{"formula": "rhombohedral ScSbSe3", "sg": "R3m, no. 160", "xc": "PBE+D3(BJ)", "theoretical density [g/cc]": 5.428, "mean nearest-neighbour (NN) spacing [Å]": 2.714, "lattice constant a [Å]": 3.910, "c lattice constant [Å]": 27.98, "average of the 6 shortest interatomic distances from the Sc site [Å]": 2.720}
{"formula": "orthorhombic AlB3P4", "sg": "Imm2, no. 44", "xc": "PBE+D3(BJ)", "volume per atom [Å³/atom]": 17.0}
{"formula": "L12 Pt3Sn", "sg": "Pm-3m, no. 221", "xc": "r2SCAN meta-GGA", "K0 [GPa]": 223}
{"formula": "monoclinic NaV3Ni2O8", "sg": "Cm, no. 8", "xc": "PBE+U", "volume per atom [Å³/atom]": 11.3}
{"formula": "tetragonal HfZr2SiO8", "sg": "I-4, no. 82", "xc": "r2SCAN meta-GGA", "remark": "doubtful", "electron effective mass m* [mₑ]": 3.01}
{"formula": "Zr3HfO8", "sg": "P-4m2", "case": "-1% biaxial strain in the (001) plane", "xc": "DFT (PBE)", "remark": "doubtful", "harmonic mean of the directional hole effective masses [mₑ]": 1.189}
{"formula": "trigonal SrMg2Bi2", "sg": "P-3m1, no. 164", "case": "under uniaxial strain of -2.4% in the [11-20] direction", "xc": "DFT (PBEsol)", "lattice constant a [Å]": 4.789, "c lattice constant [Å]": 7.937, "theoretical density [g/cc]": 5.932, "mean nearest-neighbour (NN) spacing [Å]": 3.002, "minimum first-shell coordination distance d_min of Bi [Å]": 2.907, "distance from bismuth to the furthest atom in its first coordination sphere [Å]": 2.966}
{"formula": "Nb4AlC3", "sg": "P63/mmc", "xc": "r2SCAN meta-GGA", "density of states within about 0.4 eV of the Fermi energy [states/eV per atom]": 0.276}